First-principles data

HSE06 run on 4H-SiC [P63mc], nearest-neighbor Cl_{C}–C_{Si} pair, 4H polytype, charge 0, spin 1/2, on the hexagonal site of C and the quasi-cubic site of Si, about Cs symmetry, nucleus: Si with 4 C at 1.88 to 1.89 Å, 2.65 Å from the atom with the most spin (remark: the isotropic part lacks core polarization) finished: A_iso(²⁹Si) = -23.4 MHz, ²⁹Si anisotropic hyperfine parameter b (with A∥ = a + 2b) = -1.14 MHz
HSE06 run on diamond cubic Si [Fd-3m], S on Si's site next to interstitial N, charge 0, spin 1/2, about Cs symmetry, nucleus: Si with 4 Si at 2.36 to 2.37 Å, 3.8 Å from the atom with the most spin, mean of 2 alike (remark: the cell is far too small for this state; the isotropic part lacks core polarization) finished: A_iso(²⁹Si) = -22.3 MHz, ²⁹Si anisotropic hyperfine parameter b (with A∥ = a + 2b) = -0.96 MHz